{"formula": "orthorhombic Ag2CdSiS4", "sg": "Pmn21", "xc": "HSE06, on the structure from r²SCAN, of the electrons alone, at long wavelengths", "HSE06-calculated refractive-index anisotropy Δn": 0.074, "HSE06 refractive index": 2.317}
{"formula": "chalcopyrite LiGaTe2", "sg": "I-42d", "xc": "HSE06, on the structure from r²SCAN, of the electrons alone, at long wavelengths", "HSE06-calculated refractive-index anisotropy Δn": 0.099, "HSE06 refractive index": 2.528}
{"formula": "orthorhombic GeS", "sg": "Pnma", "xc": "HSE06, on the structure from r²SCAN+rVV10, of the electrons alone, at long wavelengths", "HSE06-calculated refractive-index anisotropy Δn": 0.136, "HSE06 refractive index": 3.192, "experimental value": "refractive index 3.5 (single crystal, 298 K, zero-frequency limit, electronic part only)"}
{"formula": "MgInGaO4", "sg": "R3m", "xc": "HSE06, on the structure from r²SCAN, of the electrons alone, at long wavelengths", "HSE06-calculated refractive-index anisotropy Δn": 0.056, "HSE06 refractive index": 1.871}
{"formula": "In2SnO4", "sg": "Ama2", "xc": "HSE06, on the structure from r²SCAN, of the electrons alone, at long wavelengths", "HSE06-calculated refractive-index anisotropy Δn": 0.099, "HSE06 refractive index": 2.003}
{"formula": "orthorhombic SiO2", "sg": "P212121", "xc": "HSE06, on the structure from r²SCAN, of the electrons alone, at long wavelengths", "HSE06-calculated refractive-index anisotropy Δn": 0.002, "HSE06 refractive index": 1.453, "experimental value": "SiO2 (quartz (amethyst), P3121): size of the birefringence 0.009 (single crystal); SiO2 (quartz, P3121): refractive index 1.553 (at 589.3 nm, 293 K)"}
{"formula": "monoclinic As2SeS2", "sg": "P21/c", "xc": "HSE06, on the structure from r²SCAN+rVV10, of the electrons alone, at long wavelengths", "HSE06-calculated refractive-index anisotropy Δn": 0.561, "HSE06 refractive index": 2.783, "experimental value": "As2SeS2 (amorphous): refractive index 2.55 (at 1550 nm)"}
{"formula": "rhombohedral As4S10", "sg": "R3c", "xc": "HSE06, on the structure from r²SCAN, of the electrons alone, at long wavelengths", "HSE06-calculated refractive-index anisotropy Δn": 0.025, "HSE06 refractive index": 1.948, "experimental value": "As4S10 (amorphous): refractive index 2.2 (at 633 nm)"}
{"formula": "orthorhombic indium aluminum oxide InAlO3", "sg": "Pnma", "xc": "HSE06, on the structure from r²SCAN, of the electrons alone, at long wavelengths", "HSE06-calculated refractive-index anisotropy Δn": 0.028, "HSE06 refractive index": 1.963}
{"formula": "rhombohedral CdAl4As4S", "sg": "R3m", "xc": "HSE06, on the structure from r²SCAN, of the electrons alone, at long wavelengths", "HSE06-calculated refractive-index anisotropy Δn": 0.003, "HSE06 refractive index": 2.747}
{"formula": "orthorhombic scandium indium selenide ScInSe3", "sg": "Cmc21", "xc": "HSE06, on the structure from r²SCAN+rVV10, of the electrons alone, at long wavelengths", "HSE06-calculated refractive-index anisotropy Δn": 0.520, "HSE06 refractive index": 2.744}
{"formula": "hexagonal mercury phosphide HgP2", "sg": "P63/mmc", "xc": "HSE06, on the structure from r²SCAN+rVV10, of the electrons alone, at long wavelengths", "HSE06-calculated refractive-index anisotropy Δn": 1.018, "HSE06 refractive index": 4.429}
{"formula": "monoclinic Ga2O3", "xc": "HSE06, on the structure from r²SCAN, of the electrons alone, at long wavelengths", "HSE06-calculated refractive-index anisotropy Δn": 0.036, "HSE06 refractive index": 1.894, "experimental value": "refractive index 1.95 (β, at 800 nm, approximate, anisotropy very small)"}
{"formula": "NbBO4", "sg": "I41/amd", "xc": "HSE06, on the structure from r²SCAN, of the electrons alone, at long wavelengths", "HSE06-calculated refractive-index anisotropy Δn": 0.005, "HSE06 refractive index": 2.246}
{"formula": "cubic PoO2", "sg": "Fm-3m", "xc": "HSE06, on the structure from r²SCAN+rVV10, of the electrons alone, at long wavelengths", "HSE06-calculated refractive-index anisotropy Δn": 0.000, "HSE06 refractive index": 2.643}